DFT results

According to DFT (r2SCAN), the (10-11) facet of Ni4 O9 Ta2 (P-3c1, No. 165) has a surface energy γ of 1.25 J/m².
At the DFT (r2SCAN) level, the (210) facet of Au2 Na1 Zn9 (I41/amd, No. 141) shows a surface energy γ of 0.81 J/m².
At the DFT (r2SCAN) level, Y3AsS2 (Immm) shows a magnetic moment per atom of 0.00 μB per atom.
At the DFT (r2SCAN) level, the (11-20) facet of Mg2 Ni3 Si1 (R-3m, No. 166) (spin polarisation off) shows a surface energy γ of 1.99 J/m².
At the DFT (r2SCAN) level, the (112) facet of Al1 Ga1 O3 (Pna21, No. 33) shows a surface energy γ of 1.58 J/m².
According to r2SCAN's bands with HSE06's correction to the gap (with spin-orbit coupling), P1 Sb1 Sn1 Zn1 (Cc, No. 9) (temperature: 300, carriers: electrons, doping: 19) has a calculated SOC-corrected band gap of 0.81 eV.
According to r2SCAN+rVV10, Bi1 Lu1 Te3 (R3m, No. 160) has a calculated smallest direct bandgap minus fundamental bandgap of an isolated layer of 0.00 eV, a monolayer ionization potential of 5.72 eV, a vacuum-level shift from one side of a freestanding layer to the other of 1.23 eV, a calculated bandgap difference ΔE_g (isolated layer minus bulk crystal) of 0.24 eV and a net sheet magnetisation of a free-standing layer of 0 μB per nm².
According to DFT (r2SCAN), Mo3B4 (Immm) has an elongation of the equilibrium crystal shape of 1.1, a flatness of the equilibrium crystal habit of 1.1, a largest {hkl} Wulff area fraction of 66 %, a mean specific surface energy of the Wulff polyhedron of 2.06 J/m², a formation energy of a 5-nanometer particle of -0.264 eV per atom and an ECS sphericity of 0.88.
At the DFT (r2SCAN) level, M′-type neodymium orthotantalate shows a depth of the hole polaron level of 1.86 eV and a stabilisation energy of the self-trapped hole relative to the delocalised hole of 0.53 eV.
According to DFT (r2SCAN), Be1 Ir2 La2 (C2/c, No. 15) has a B_0 of 102 GPa.
At the hybrid DFT (HSE06) level, scheelite-type CaZnF4 shows a calculated E_g (direct) of 7.63 eV, a crystallographic density D_x of 3.87 g cm⁻³ and an E_hull (compound itself excluded from the hull) of 6 meV/atom.
According to DFT (r2SCAN), the (105) facet of Mn3 Si4 (I4/mmm, No. 139) has a surface energy γ of 1.43 J/m².
According to r2SCAN+rVV10, P1 Pb1 Sc2 (R-3m, No. 166) has a crystallographic density D_x of 6.19 g cm⁻³, an E_hull (compound itself excluded from the hull) of -4 meV/atom, an E_coh per atom of 4.91 eV per atom and a density of states at the Fermi level of 0.35 per eV per atom.
At the DD-r2SCANH with spin-orbit coupling level, Ag1 Al1 Cd2 Te4 (I-42m, No. 121) shows a calculated band gap of 1.90 eV.
According to DFT (r2SCAN), Ru4 Si1 V3 (Im-3m, No. 229) has a calculated band gap of 0.00 eV.
At the DFT (r2SCAN) level, Ga1 N2 Y1 (Pna21, No. 33) shows a calculated band gap of 2.87 eV.
At the r2SCAN+rVV10 level, Cd3 S1 Te2 (Imm2, No. 44) shows a crystallographic density D_x of 5.56 g cm⁻³, an E_hull (compound itself excluded from the hull) of 20 meV/atom and an E_coh per atom of 2.60 eV per atom.
According to DFT (r2SCAN), the (011) facet of Ag1 Ba8 N8 O16 Ta7 (P4mm, No. 99) has a surface energy γ of 0.95 J/m².
According to the study of a defect (r2SCAN, against HSE06's band edges, with one trapped carrier's self-interaction removed), N_O in O8 Tl1 W2 Y1 (C2/c, No. 15) has a defect formation energy (DFE) with E_F at the center of the band gap, under defect-favoring growth conditions of 1.69 eV.
According to RPBE, the (114) surface of YCu6Si2 (I4/mmm) (slab: large) has an energy of hydrogen adsorption with the revised Perdew–Burke–Ernzerhof (RPBE) functional of -0.286 eV.
At the DFT (r2SCAN) level, Si1 Te1 Y2 (R-3m, No. 166) shows an elongation of the equilibrium crystal shape of 1, a flatness of the equilibrium crystal habit of 1, a largest {hkl} Wulff area fraction of 96 %, a mean specific surface energy of the Wulff polyhedron of 0.688 J/m², a formation energy of a 5-nanometer particle of -1.125 eV per atom and an ECS sphericity of 0.82.
According to DFT (r2SCAN), La6 N1 Pt2 (P21/c, No. 14) has a magnetic moment per atom of 0.00 μB per atom.
Measurements on SiB3 (Imma) find a density of 2.47 g/cm³ (orthorhombic, 298 K). According to DFT (r2SCAN), SiB3 (triboron silicide) (Imma, No. 74) has a crystallographic density D_x of 2.47 g cm⁻³, an E_hull (compound itself excluded from the hull) of -43 meV/atom and an E_coh per atom of 5.85 eV per atom.
According to DFT (r2SCAN), O at infinite dilution in Hf1 N6 Zr4 (Cmcm, No. 63) has a heat of solution of oxygen on the nitrogen sublattice of -3.78 eV, a ΔH_sol(O on N site) at saturation of 0.46 eV and a ΔV per O-for-N substitution of -0.4 Å3.